Computed values

DFT-r2SCAN predicts that orthorhombic Sr₂Mg₂PdPtSi₄ (#21) ((100)-plane biaxial strain: +2.25%) has a DOS within ~0.2 eV of EF of 0.308 states/eV per atom, an E_strained − E_unstrained of 10.32 meV atom⁻¹ and a ⟨σ∥⟩ (tension positive) of 3.679 GPa.
DFT-HSE06 gives CMo2 (P-3m1) (+1.5% biaxial strain in the (10-10) plane) a DOS within ~0.2 eV of EF of 0.398 states/eV per atom, a mean Fermi velocity ⟨vF⟩ of 7.472 10⁵ m/s, an E_strained − E_unstrained of 10.79 meV atom⁻¹ and a ⟨σ∥⟩ (tension positive) of 9.009 GPa.
DFT-PBEsol predicts that orthorhombic ordered Ba₀.₇₅Sr₀.₂₅ (#65) has a DOS within ~0.2 eV of EF of 1.242 states/eV per atom, a direction-averaged ωp of 2.494 eV and a directionally averaged resistivity–mean free path product of 28.24 10⁻¹⁶ Ω m².
DFT-HSE06 predicts that hexagonal Sc₂SbBi (#194) (under biaxial strain of +1.5% in the (0001) plane, other dimensions fixed) has a DOS within ~0.2 eV of EF of 0.139 states/eV per atom, an E_strained − E_unstrained of 5.450 meV atom⁻¹ and a ⟨σ∥⟩ (tension positive) of 2.122 GPa.
rVV10 predicts that orthorhombic TiNb₂RuN₄ (#25) has a DOS within ~0.2 eV of EF of 0.402 states/eV per atom.
DFT (LDA) predicts that orthorhombic ZrGa₂ (#63) has a DOS within ~0.2 eV of EF of 0.604 states/eV per atom.
DFT-r2SCAN predicts that trigonal HfWSi₂C₄ (#156) has a DOS within ~0.2 eV of EF of 0.301 states/eV per atom.
r²SCAN+SOC gives hexagonal VMo₃N₄ (#187) (+1.2% [0001]/[11̄00] shear strain) a DOS within ~0.2 eV of EF of 0.348 states/eV per atom, an E_strained − E_unstrained of 1.049 meV atom⁻¹ and a τ of 2.928 GPa.
HSE12 gives MnIn (P6/mmm) a DOS within ~0.2 eV of EF of 0.360 states/eV per atom, a spin polarization P close to the Fermi level of -15.72 % and a largest atomic spin magnetic moment of 4.390 Bohr magnetons.
DFT-HSE06 predicts that rhombohedral CaNbP₂ (#166) has a DOS within ~0.2 eV of EF of 0.486 states/eV per atom and a mean Fermi velocity ⟨vF⟩ of 4.581 10⁵ m/s.
DFT (LDA) gives cubic ZrIrCoAl (#216) a DOS within ~0.2 eV of EF of 0.667 states/eV per atom, a mean Fermi velocity ⟨vF⟩ of 3.068 10⁵ m/s and a spin polarization P close to the Fermi level of -10.41 %.
BEEF-vdW predicts that cubic RhCoAl₂ (#225) has a DOS within ~0.2 eV of EF of 0.434 states/eV per atom, a mean Fermi velocity ⟨vF⟩ of 3.659 10⁵ m/s, a Voigt–Reuss–Hill shear modulus of 91.99 GPa, a modulus of elasticity (Hill average) of 236.1 GPa, a C11 of 267.5 GPa and a C12 of 138.4 GPa.
DFT-r2SCAN gives orthorhombic Hf₃CN₂ (#71) a DOS within ~0.2 eV of EF of 0.245 states/eV per atom.
OFR2 gives PdNb2S4Se2 (C2/m) (+0.5% uniaxial strain along [010]) a DOS within ~0.2 eV of EF of 0.172 states/eV per atom.
DFT-PBEsol gives tetragonal Y₂ZrZn (#99) (lattice fixed to that of Sc₂ZrZn) a DOS within ~0.2 eV of EF of 1.015 states/eV per atom, a mean Fermi velocity ⟨vF⟩ of 2.809 10⁵ m/s, a direction-averaged ωp of 3.792 eV, a Drude plasma frequency for light polarized in the basal plane of 4.046 eV, a bare c-axis plasma frequency ωp,c of 3.222 eV and a directionally averaged resistivity–mean free path product of 11.88 10⁻¹⁶ Ω m².
DFT-HSE06 predicts that tetragonal Ti₃Fe₂Zn (#123) (at 5 GPa) has a DOS within ~0.2 eV of EF of 0.163 states/eV per atom.
DFT-PBEsol predicts that cubic V₂MoCr (#225) has a DOS within ~0.2 eV of EF of 0.796 states/eV per atom, a mean Fermi velocity ⟨vF⟩ of 5.365 10⁵ m/s, a Voigt–Reuss–Hill shear modulus of 67.78 GPa, a modulus of elasticity (Hill average) of 185.7 GPa, a C11 of 402.7 GPa and a C12 of 156.2 GPa.
SCAN predicts that L12 Pt3Sn (Pm-3m) (+1% biaxial strain in the (111) plane) has a DOS within ~0.2 eV of EF of 0.298 states/eV per atom, a mean Fermi velocity ⟨vF⟩ of 3.392 10⁵ m/s, an E_strained − E_unstrained of 2.780 meV atom⁻¹ and a ⟨σ∥⟩ (tension positive) of 2.740 GPa.
DFT-r2SCAN predicts that monoclinic AlGa₃NAs₃ (#6) has a DOS within ~0.2 eV of EF of 0.020 states/eV per atom.
DFT-r2SCAN predicts that hexagonal ScCuSi (#189) (lattice fixed to that of ScRuSi) has a DOS within ~0.2 eV of EF of 0.593 states/eV per atom.
HSEsol predicts that MoW5 (C2/m) has a DOS within ~0.2 eV of EF of 0.337 states/eV per atom.
DFT (LDA) gives tetragonal Y₃NiAg₂ (#123) a DOS within ~0.2 eV of EF of 0.735 states/eV per atom.
DFT-r2SCAN gives cubic MnAl (#221) (under biaxial strain of +1.6% in the (110) plane, other dimensions fixed) a DOS within ~0.2 eV of EF of 0.501 states/eV per atom, a mean Fermi velocity ⟨vF⟩ of 5.509 10⁵ m/s, a spin polarization P close to the Fermi level of -45.62 %, a largest atomic spin magnetic moment of 3.479 Bohr magnetons, an E_strained − E_unstrained of 6.229 meV atom⁻¹ and a ⟨σ∥⟩ (tension positive) of 4.377 GPa. Measurements on unstrained MnAl (τ, P4/mmm) find an ordered moment of 1.94 μB (for Mn).
DFT-HSE06 predicts that HfPtPd2 (P4/mmm) has a DOS within ~0.2 eV of EF of 0.095 states/eV per atom.